DFT results

Ir Σ11(113) grain boundary by PET-MAD (a learned potential) -> grain boundary energy per unit area 0.455 J/m^2, excess volume 0.123 Å
Sb for Si in the film (site 11, with 7 Ti and 3 Si as neighbours) at a contact of amorphous Ti0.50(Si,Ge)0.50 on Si0.5Ge0.5, wide sample 3 by r2SCAN (VASP, relaxed) -> impurity segregation energy from the bulk -1.22 eV, electron Schottky barrier shift ΔφBn -0.0224 eV, extra volume due to the impurity atom 6.56 Å^3
a Σ3(112) grain boundary in Rh with B in hole 1 by r²SCAN -> GB segregation energy E_seg per defect -0.892 eV, grain boundary energy per unit area 0.137 J/m^2, excess volume 0.425 Å
Ge migration along the Si⁰-Si¹⁺-O path at the Si(110)/SiO2 interface (model D, entry 16: Si-Si bond length 2.34 Å, Si-O-Si bond angle 128°) by PET-MAD (a learned potential) -> energy of formation relative to the atom in the silicon crystal 3.48 eV, net energy change on hopping -0.612 eV
wide sample 3 of the Si0.5Ge0.5/amorphous Ti0.50(Si,Ge)0.50 junction with Ge replaced by Se at site 7 of atomic plane 1 (neighbour shell of 3 Ti, 2 Ge and 1 Si) by HSE06+SOC -> impurity segregation energy from the bulk -1.97 eV, electron Schottky barrier shift ΔφBn -0.0803 eV
B migration along Se–Si⁴⁺–O (Se replacing O) at the Si(111)/SiO2 interface (model D, around site 27, Si–O–Si angles 148° and 131°) by HSE06 (CP2K, on relaxed structures) -> energy of formation relative to the atom in the silicon crystal 0.871 eV, net energy change on hopping 1.57 eV
O/Rh(111) system at an applied strain of +1.5% by HSE06 (our DFT code, free layers: 2, layers: 4) -> energy of adsorption of oxygen at 1/4 ML surface coverage -2.06 eV, O adsorption energy (θ = 1/4 → 1/2 ML) -1.72 eV, differential adsorption energy of oxygen on going from 1/2 to 1 monolayer -1.23 eV, work function at 1/4 ML relative to the clean surface 0.92 eV
Σ27(552) grain boundary in Mo with substitutional S at both the loose and tight sites by PET-MAD (a learned potential) -> GB segregation energy E_seg per defect -1.81 eV, excess volume 1.06 Å
P-for-Si substitution in layer 3 of a-Ti0.50(Si,Ge)0.50/Si0.5Ge0.5 interface sample 9 (site 2, NN: 2 Ge + 2 Si) by r2SCAN (VASP, relaxed, k points: 4) -> impurity segregation energy from the bulk -0.18 eV, electron Schottky barrier shift ΔφBn -0.391 eV, extra volume due to the impurity atom 3.48 Å^3
antimony dopant replacing silicon at site 1 of atomic plane 5 (coordinated by 4 Si) at the interface between silicon and amorphous Co0.50Si0.50, sample 2 by PET-MAD (a learned potential, unrelaxed) -> impurity segregation energy from the bulk 0.0355 eV
Σ = 13 (510) boundary in cobalt with two atoms missing (one from the expanded site, one from the compressed site) by PET-MAD (a learned potential) -> GB segregation energy E_seg per defect -1.03 eV, grain boundary energy per unit area 2.25 J/m^2, excess volume 0.417 Å
Cu Σ13(510) grain boundary by LDA (SIESTA, unrelaxed, basis: double-ζ polarised, transmission mesh ang: 130) -> RA 0.1127 fΩ m²
Ga-on-Ge defect in atomic layer 2 (site 5, next to 3 Ge and 1 Si atoms) of the Si0.5Ge0.5/amorphous Ti0.50(Si,Ge)0.50 junction, wide sample 9 by a tunnelling model on r2SCAN (VASP, relaxed) -> log10 of the specific contact resistance in Ω cm² -9.21
Si⁰–Si²⁺–O hop of one arsenic atom at a rough Si(001)–SiO2 boundary (no. 27, with Si–Si = 2.45 Å and Si–O–Si = 142°) by HSE -> energy of formation relative to the atom in the silicon crystal 0.795 eV, net energy change on hopping 0.875 eV, migration energy barrier 2.16 eV
As-for-Si substitution in layer 3 of a-Ti0.50(Si,Ge)0.50/Si0.5Ge0.5 interface sample 7 (site 1, NN: 3 Ge + 1 Si) by r2SCAN (VASP, relaxed) -> impurity segregation energy from the bulk -0.565 eV, electron Schottky barrier shift ΔφBn -0.872 eV, extra volume due to the impurity atom 2.95 Å^3
oxygen on a monolayer of Mg on Cd on Mg(0001) by PET-MAD (a learned potential) -> energy of adsorption of oxygen at 1/4 ML surface coverage -5.40 eV, O adsorption energy (θ = 1/4 → 1/2 ML) -5.64 eV, differential adsorption energy of oxygen on going from 1/2 to 1 monolayer -5.88 eV, out-of-plane O vibration frequency at 1/4 monolayer 148 cm^-1
Pb migration along C–O–Si⁴⁺ (C on a Si³⁺ site) at the Si(001)/SiO2 interface (model A, across bridge 4, Si–O–Si angle 131°) by PET-MAD (a learned potential) -> energy of formation relative to the atom in the silicon crystal 1.52 eV, net energy change on hopping 2.59 eV
oxygen on a monolayer of Rh on Ru(0001), after 1 L of O2 at 200 K by kinetic Monte Carlo on PET-MAD (a learned potential) -> oxygen coverage 0.34 ML
a Σ3 twist (110) grain boundary in Mo with its roomy atom taken out by PET-MAD (a learned potential) -> GB segregation energy E_seg per defect -0.265 eV, excess volume 0.533 Å
arsenic dopant replacing silicon at site 1 of atomic plane 5 (coordinated by 4 Si) at the interface between silicon and amorphous Ti0.50Si0.50, sample 1 by a tunnelling model on r2SCAN (VASP, relaxed) -> log10 of the specific contact resistance in Ω cm² -9.58
boron dopant replacing silicon at site 1 of atomic plane 3 (coordinated by 4 Si) at the interface between silicon and amorphous Ti0.50Si0.50, sample 11 by PET-MAD (a learned potential, unrelaxed) -> impurity segregation energy from the bulk -0.26 eV
Σ13(510) Cu grain boundary with O at interstitial site 2 by r²SCAN -> GB segregation energy E_seg per defect -1.21 eV, grain boundary energy per unit area 0.361 J/m^2, excess volume 0.484 Å, RA 0.4886 fΩ m²
sample 10 of the Si/amorphous Ti0.50Si0.50 junction with Si replaced by Se at site 9 of the film (neighbour shell of 5 Ti and 1 Si) by HSE06+SOC -> impurity segregation energy from the bulk -1.82 eV, electron Schottky barrier shift ΔφBn 0.0031 eV
O2 on Zr(0001) at an oxygen coverage of 3/4 ML by the mean of r2SCAN and BEEF-vdW -> energy barrier for O2 dissociation 0.00 eV, dissociative ΔE_ads of O2 -9.94 eV, Φ before O2 adsorption 4.15 eV
oxygen diffusion step along O–Si(IV)–O at the interface between (001) silicon and SiO2 (model A, around site no. 1, where the Si–O–Si angles are 118° and 132°) by HSE -> net energy change on hopping -0.379 eV, migration energy barrier 0.216 eV
Σ9(221) boundary in iridium with phosphorus segregated to interstitial site 1 by PET-MAD (a learned potential) -> GB segregation energy E_seg per defect -1.30 eV, grain boundary energy per unit area 0.229 J/m^2, excess volume 0.635 Å
C-segregated Σ11(113) GB of Cu (2× cell, interstitial position 1) by r2SCAN (VASP, on a learned potential's structure, coarse mesh) -> GB segregation energy E_seg per defect -0.949 eV
C for Si in plane 1 (site 1, with 1 Ti and 4 Si as neighbours) at a contact of amorphous Ti0.50Si0.50 on Si, wide sample 10 by r2SCAN (VASP, relaxed) -> impurity segregation energy from the bulk -0.405 eV, electron Schottky barrier shift ΔφBn 0.0235 eV, extra volume due to the impurity atom -11.3 Å^3
(10-15) GB in Ru with C occupying interstitial sites 1 and 3 and S substituting for Ru at the compressed site by PET-MAD (a learned potential) -> GB segregation energy E_seg per defect -1.15 eV, grain boundary energy per unit area 0.0252 J/m^2, excess volume 0.736 Å
a Σ13(320) grain boundary in Cu with S in hole 1 and O for its roomy atom, in a 2-fold cell by PET-MAD (a learned potential, grain ang: 16, relaxed ang: 12) -> GB segregation energy E_seg per defect -0.493 eV, excess volume 0.873 Å
Zn hopping along Si⁴⁺-O-Si⁴⁺ in amorphous SiO2, model B (across 44: Si-O-Si 151°) at +10.0% strain by PET-MAD (a learned potential) -> net energy change on hopping 0.594 eV, migration energy barrier 2.31 eV
atom of selenium moving along Si(III)-O-Si(IV) bridge 12 (bridging angle 140°) at the model A interface between (001)-oriented silicon and SiO2 by HSE06 (CP2K, on a learned potential's structure) -> net energy change on hopping 0.017 eV, migration energy barrier 1.36 eV